At the DFT (r2SCAN) level, Zr2Ti3Ni2 (C2/m) shows an interband ε2 (0.5 eV) of 73, an interband ε2 (0.75 eV) of 55, an interband ε2 (1 eV) of 42, an interband ε2 (1.25 eV) of 35, an interband ε2 (1.5 eV) of 32 and an interband ε2 (2 eV) of 21. At the r2SCAN+rVV10 level, intermetallic Ca$_{3}$Ir (Cmcm) shows an interband ε2 (3 eV) of 7.7 and an interband ε2 (5 eV) of 3.2. According to DFT (r2SCAN), Cu2Zn (Cmmm) has an interband ε2 (3 eV) of 9.6 and an interband ε2 (5 eV) of 5.6. According to DFT (r2SCAN), ScRuRhIn (Pmmm) has an interband ε2 (3 eV) of 13 and an interband ε2 (5 eV) of 12. According to DFT (r2SCAN), Al$_{2}$GaIr$_{2}$NiZr$_{3}$ (Amm2) has an interband ε2 (0.5 eV) of 51, an interband ε2 (0.75 eV) of 24, an interband ε2 (1 eV) of 25, an interband ε2 (1.25 eV) of 28, an interband ε2 (1.5 eV) of 36 and an interband ε2 (2 eV) of 24. At the DFT (r2SCAN) level, intermetallic TiIr$_{2}$Cu (P4/mmm) shows an interband ε2 (3 eV) of 28 and an interband ε2 (5 eV) of 8.4. According to DFT (r2SCAN), intermetallic Sc$_{2}$MgZr$_{4}$ (Cmmm) has an interband ε2 (0.5 eV) of 78, an interband ε2 (0.75 eV) of 53, an interband ε2 (1 eV) of 45, an interband ε2 (1.25 eV) of 32, an interband ε2 (1.5 eV) of 26 and an interband ε2 (2 eV) of 19. At the DFT (r2SCAN) level, intermetallic RhCuZn$_{4}$ (Cmcm) shows an interband ε2 (3 eV) of 12 and an interband ε2 (5 eV) of 7.9. According to DFT (r2SCAN), intermetallic Ca$_{2}$Pd$_{2}$Pt (Immm) has an interband ε2 (0.5 eV) of 56, an interband ε2 (0.75 eV) of 38, an interband ε2 (1 eV) of 24, an interband ε2 (1.25 eV) of 23, an interband ε2 (1.5 eV) of 15 and an interband ε2 (2 eV) of 11. According to DFT (r2SCAN), intermetallic Mg$_{4}$AuIn$_{2}$ (I4/mmm) has an interband ε2 (0.5 eV) of 90, an interband ε2 (0.75 eV) of 59, an interband ε2 (1 eV) of 45, an interband ε2 (1.25 eV) of 40, an interband ε2 (1.5 eV) of 33 and an interband ε2 (2 eV) of 17. According to DFT (r2SCAN), the lanthanum magnesium gallium germanide LaMgGaGe$_{2}$ (P3m1) has an interband ε2 (3 eV) of 19 and an interband ε2 (5 eV) of 7.8. At the DFT (r2SCAN) level, intermetallic GdNi$_{3}$ (R$\bar{3}$m) shows an interband ε2 (0.5 eV) of 77, an interband ε2 (0.75 eV) of 59, an interband ε2 (1 eV) of 49, an interband ε2 (1.25 eV) of 38, an interband ε2 (1.5 eV) of 34 and an interband ε2 (2 eV) of 25.